DFT results

We ran DFT (LDA) on TaAlSi in Fdd2 and found that its electronic DOS in a window of about ±0.2 eV centered on the Fermi energy is 0.308 states/eV per atom.
We ran WC on ZrPd2 in I4/mmm (on the lattice of TiPd2) and found that its electronic DOS in a window of about ±0.2 eV centered on the Fermi energy is 0.568 states/eV per atom.
When WPd4 in I4/m is calculated with PBEsol+SOC, the electronic DOS in a window of about ±0.2 eV centered on the Fermi energy is 0.750 states/eV per atom.
We ran DFT-PBEsol on RuAl5 in P4/mmm and found that its electronic DOS in a window of about ±0.2 eV centered on the Fermi energy is 0.311 states/eV per atom, its direction-averaged Drude plasma frequency is 6.385 eV, its Drude ħω_p (ab-plane component) is 6.864 eV, its c-axis unscreened plasma energy is 5.300 eV, its ⟨ρλ⟩ (orientational average) is 11.52 10⁻¹⁶ Ω m² and its basal-plane resistivity scaling figure of merit (ρ0λ) is 10.52 10⁻¹⁶ Ω m².
When Ca2NiPtGa in Imm2 is calculated with DFT (LDA), the electronic DOS in a window of about ±0.2 eV centered on the Fermi energy is 0.499 states/eV per atom.
We ran HISS on ordered Ta0.5Nb1.5Ni in Amm2 (-1.6% isotropic strain within the (100) plane) and found that its electronic DOS in a window of about ±0.2 eV centered on the Fermi energy is 0.597 states/eV per atom, its energy relative to the unstrained structure is 4.426 meV atom⁻¹ and its mean biaxial stress (tension positive) is -2.591 GPa.
We ran DFT-r2SCAN on GaGe2SbSe5 in P3m1 (cell parameters taken from ScGe2SbSe5) and found that its electronic DOS in a window of about ±0.2 eV centered on the Fermi energy is 0.234 states/eV per atom.
When MnPb2 in I4/mcm (shear strain of +4.5% between the [110] and [001] directions) is calculated with optB86b-vdW, the electronic DOS in a window of about ±0.2 eV centered on the Fermi energy is 0.707 states/eV per atom and the maximum site-projected spin moment is 3.578 μB.
When ZrIrZnIn in F-43m (under uniaxial strain of +1% in the [110] direction) is calculated with WC, the electronic DOS in a window of about ±0.2 eV centered on the Fermi energy is 0.240 states/eV per atom and the average Fermi velocity is 2.701 10⁵ m/s.
When copper indium diselenide in R3m is calculated with TM, the electronic DOS in a window of about ±0.2 eV centered on the Fermi energy is 0.105 states/eV per atom.
When Ge3Si2C in I-4m2 (under 5 GPa) is calculated with DFT (LDA), the electronic DOS in a window of about ±0.2 eV centered on the Fermi energy is 0.052 states/eV per atom.
When Sc2HfCu in P4/mmm (under uniaxial strain of -1% in the [001] direction) is calculated with DFT-r2SCAN, the electronic DOS in a window of about ±0.2 eV centered on the Fermi energy is 1.032 states/eV per atom, the average Fermi velocity is 2.731 10⁵ m/s, the energy relative to the unstrained structure is 0.620 meV atom⁻¹ and the uniaxial stress σ (positive in tension) is -0.860 GPa.
We ran MS0 on Zn2Sc6O in Fm-3m and found that its electronic DOS in a window of about ±0.2 eV centered on the Fermi energy is 0.894 states/eV per atom.
We ran DFT-r2SCAN on La2RuP in Amm2 and found that its electronic DOS in a window of about ±0.2 eV centered on the Fermi energy is 0.700 states/eV per atom, its average Fermi velocity is 2.966 10⁵ m/s, its direction-averaged Drude plasma frequency is 2.873 eV and its ⟨ρλ⟩ (orientational average) is 20.86 10⁻¹⁶ Ω m².
When ordered Hf0.5Ti0.5SeTe in Pm is calculated with OFR2, the electronic DOS in a window of about ±0.2 eV centered on the Fermi energy is 0.300 states/eV per atom.
When ZrMo3C4 in I4/mmm (cell parameters taken from ZrTa3C4) is calculated with DFT-HSE06, the electronic DOS in a window of about ±0.2 eV centered on the Fermi energy is 0.479 states/eV per atom.
We ran r²SCAN-L on Ba2SrCaCu in P4/mmm (cell parameters taken from Ba2SrCaAg) and found that its electronic DOS in a window of about ±0.2 eV centered on the Fermi energy is 1.080 states/eV per atom.
We ran LAK on HfPt2Ag in I4/mmm and found that its electronic DOS in a window of about ±0.2 eV centered on the Fermi energy is 0.338 states/eV per atom and its average Fermi velocity is 6.349 10⁵ m/s.
We ran r²SCAN+D3(BJ)-ATM on 211 MAX phase vanadium aluminum carbide (under uniaxial strain of -1% in the [11-20] direction) and found that its electronic DOS in a window of about ±0.2 eV centered on the Fermi energy is 0.529 states/eV per atom, its energy relative to the unstrained structure is 1.223 meV atom⁻¹ and its uniaxial stress σ (positive in tension) is -3.266 GPa.
We ran PBEsol+D3(BJ) on ordered In0.5Ga1.5AsBi in Amm2 and found that its electronic DOS in a window of about ±0.2 eV centered on the Fermi energy is 0.073 states/eV per atom.
When half-Heusler MnCoTe (under uniaxial strain of +3% in the [111] direction) is calculated with rMS-RPBEl, the electronic DOS in a window of about ±0.2 eV centered on the Fermi energy is 0.435 states/eV per atom, the average Fermi velocity is 4.496 10⁵ m/s, the DOS spin polarization near EF is 98.44 %, the maximum site-projected spin moment is 3.754 μB, the energy relative to the unstrained structure is 5.556 meV atom⁻¹ and the uniaxial stress σ (positive in tension) is 3.689 GPa.
When hexagonal vanadium disilicide is calculated with optPBE-vdW, the electronic DOS in a window of about ±0.2 eV centered on the Fermi energy is 0.587 states/eV per atom.
When TiSe in P-6m2 is calculated with vdW-DF, the electronic DOS in a window of about ±0.2 eV centered on the Fermi energy is 0.227 states/eV per atom and the average Fermi velocity is 2.190 10⁵ m/s.
We ran PBEsol+SOC on CaLi2InS4 in I-42m and found that its electronic DOS in a window of about ±0.2 eV centered on the Fermi energy is 0.851 states/eV per atom.
When tantalum monoxide in P4/nmm (under uniaxial strain of +2.4% in the [001] direction, other dimensions fixed) is calculated with DFT (LDA), the electronic DOS in a window of about ±0.2 eV centered on the Fermi energy is 0.622 states/eV per atom, the average Fermi velocity is 4.112 10⁵ m/s, the energy relative to the unstrained structure is 6.549 meV atom⁻¹ and the uniaxial stress σ (positive in tension) is 7.303 GPa.
When RbIn4 in I4/mmm is calculated with DFT-PBEsol, the electronic DOS in a window of about ±0.2 eV centered on the Fermi energy is 0.329 states/eV per atom, the direction-averaged Drude plasma frequency is 4.610 eV, the Drude ħω_p (ab-plane component) is 5.256 eV, the c-axis unscreened plasma energy is 2.915 eV, the ⟨ρλ⟩ (orientational average) is 22.14 10⁻¹⁶ Ω m² and the basal-plane resistivity scaling figure of merit (ρ0λ) is 17.30 10⁻¹⁶ Ω m².
We ran TM on ε-Cu3Sn in Pmmn (-3.6% biaxial strain in the (010) plane) and found that its electronic DOS in a window of about ±0.2 eV centered on the Fermi energy is 0.241 states/eV per atom.
We ran DFT (LDA) on Cu4PtAl5 in P4/mmm and found that its electronic DOS in a window of about ±0.2 eV centered on the Fermi energy is 0.255 states/eV per atom.
When YGeS in P4/nmm is calculated with DFT-PBEsol, the electronic DOS in a window of about ±0.2 eV centered on the Fermi energy is 0.320 states/eV per atom, the polycrystalline shear modulus in the Voigt-Reuss-Hill approximation is 54.03 GPa, the Young's modulus E in the Hill approximation is 134.4 GPa, the single-crystal elastic constant C11 is 174.6 GPa, the single-crystal elastic constant C12 is 68.40 GPa and the single-crystal elastic constant C13 is 39.31 GPa.
When Fe2CoGe in F-43m is calculated with revTPSS, the electronic DOS in a window of about ±0.2 eV centered on the Fermi energy is 0.444 states/eV per atom, the average Fermi velocity is 3.966 10⁵ m/s, the DOS spin polarization near EF is 30.93 % and the maximum site-projected spin moment is 2.644 μB.
When ScPtCoIn in F-43m is calculated with DFT-HSE06, the electronic DOS in a window of about ±0.2 eV centered on the Fermi energy is 0.305 states/eV per atom, the DOS spin polarization near EF is 17.21 %, the polycrystalline shear modulus in the Voigt-Reuss-Hill approximation is 62.39 GPa, the Young's modulus E in the Hill approximation is 161.0 GPa, the single-crystal elastic constant C11 is 177.6 GPa and the single-crystal elastic constant C12 is 103.5 GPa.
We ran WC on Au2Ge2BiSb in Pm and found that its electronic DOS in a window of about ±0.2 eV centered on the Fermi energy is 0.455 states/eV per atom.